DFT results

Within LDA, Br4Pb6SeTe3 (P1) (remark: doubtful: it includes the strain energy of another functional's geometry) is found to have an enthalpy of mixing ΔH_mix from the C2/m end members Pb3Te2Br2 and Pb3Se2Br2 of 3.578 meV per atom.